Calculated properties

Calculations on In2Ga2SbAs3 (space group P4mm) with r2SCAN+SOC yield a volume of 23.0 Å³/atom.
With PET-OMAD-S (machine-learned potential), we obtain for GaAl3As2Bi2 (space group Cm) a volume of 27.0 Å³/atom.
Calculations on SnSi3 (space group P3m1) with GFN1-xTB (tight binding) yield a volume of 24.1 Å³/atom.
Calculations on TiRhCoNi (space group Pmmm) with r2SCAN yield a volume of 12.5 Å³/atom.
Calculations on LaAuZnGa2 (space group I-4m2) with r2SCAN yield a volume of 20.2 Å³/atom.
Calculations on BaHfV2O8 (space group P-3m1) (biaxial ε∥ = -1%, (10-10) plane) with LDA yield a volume of 15.7 Å³/atom.
Calculations on Hg3BiClI2 (space group Pm) with HSE06 yield a volume of 39.2 Å³/atom.
Calculations on tetraarsenic triselenide (space group R-3m) with r2SCAN+D3(BJ) yield a volume of 22.8 Å³/atom.
Calculations on SnTiS2Se2 (space group C2) with PET-OMAD-S (machine-learned potential) (remark: doubtful: it relaxed to a cell whose proportions differ from the given one's by over 8%) yield a volume of 30.1 Å³/atom.
Calculations on HfIrCu (space group Cmcm) with r2SCAN yield a volume of 16.1 Å³/atom.
Calculations on TaTiVCu (space group Ama2) with HSE06 yield a volume of 14.9 Å³/atom.
With r2SCAN, we obtain for Ta4Ge3Sn (space group Pm) a volume of 19.0 Å³/atom.